DFT results

| compound | case | method | remark | most stable charge state over the full E_F range of the a-InGaZnO4 bandgap [e] |
|---|---|---|---|---|
| Sn on Ga's site with added F near the interface of amorphous SiO2 on amorphous InGaZnO4 (model 2) | 6.3 Å from interface 1 on the amorphous InGaZnO4 side | HSE06 hybrid DFT | one site in one model; shallow levels aren't counted; includes a wider rearrangement of the stack | 0.00 |